Calculations on hexagonal HfZrSbAs (#186) with r2SCAN+SOC yield a mean density of states in a window of roughly ±0.4 eV centred on E_F of 0.293 states/eV per atom.
Calculations on a substitutional Li impurity at the Cu site (next to 8 Al, 1 Cu and 5 Ir) in tetragonal Ir₂Ni₃Cu₃Al₈ (#99) (site fraction 1/6) with r2SCAN+SOC yield a mean density of states in a window of roughly ±0.4 eV centred on E_F of 0.324 states/eV per atom.
Calculations on a neutral Zr vacancy (8-fold site) in Zr5In3 (P63/mcm) (32-atom cell) with PBEsol yield a mean density of states in a window of roughly ±0.4 eV centred on E_F of 1.121 states/eV per atom.
With r2SCAN, we obtain for tetragonal Ca₄MnCu₅Ni₂As₈ (#121) a mean density of states in a window of roughly ±0.4 eV centred on E_F of 0.354 states/eV per atom, a spin polarization near the Fermi level of 30.17 %, a largest atomic spin magnetic moment of 3.636 μB and a ΔH_mix relative to Ca₂Cu₃NiAs₄ (P-4m2) and Ca₂Mn₃NiAs₄ (P-4m2) of -21.16 meV atom⁻¹.